Computed values

van der Waals heterostructure of monolayer PtSe₂ on polar monolayer In₂Te₃ (α-In₂Se₃ structure), change from polarization away from PtSe₂ to polarization toward it, 2×2 on √3×√3R30°, polar layer strained by rev-vdW-DF2 (remark: not checked against measurements) => change in electrostatic potential difference (top vacuum minus bottom vacuum) 1.584 V, change in conduction band offset (PtSe₂ CBM minus polar-layer CBM) -0.910 eV, mean electrostatic potential shift Δφ at the atoms of PtSe₂ minus that at the atoms of the polar layer 0.751 V